DFT results

When Rb₃Cl₂Br [No. 164] (on the lattice of K3Cl2Br) is calculated with DFT (PBEsol), the CBM effective mass is 0.37 mₑ.
When monoclinic Cu2SiS3 [Cc] (+1.8% shear strain between [100] and [010]) is calculated with DFT (PBEsol), the CBM effective mass is 0.21 mₑ.
We ran hybrid DFT (HSE06) on CaPdO₃ [No. 194] (at 8 GPa) and found that its CBM effective mass is 0.81 mₑ.
We ran rVV10 on C₆H₆N₂O₄S [No. 9] (at 4.5 GPa) (remark: doubtful) and found that its CBM effective mass is 3.93 mₑ.
When C22H14N2 [P21/c] is calculated with r²SCAN+rVV10, the CBM effective mass is 1.56 mₑ.
We ran AK13 on CsTl₂NbSe₄ [No. 121] (remark: doubtful) and found that its CBM effective mass is 2.43 mₑ.
We ran HSEsol on CsNa2As [R-3m] and found that its CBM effective mass is 0.13 mₑ.
When SrCdCr₂O₈ [No. 119] is calculated with DFT (PBEsol) (remark: doubtful), the CBM effective mass is 4.26 mₑ.
We ran mTASK on ordered GeSe₀.₅Te₀.₅ [No. 31] and found that its CBM effective mass is 0.31 mₑ.
We ran mTASK on CFN [No. 44] and found that its CBM effective mass is 0.95 mₑ.
We ran DFT-LDA on PbSnSe₂ [No. 2] and found that its CBM effective mass is 0.24 mₑ.
When h-BN [P63/mmc] is calculated with GFN1-xTB (tight binding), the CBM effective mass is 0.71 mₑ.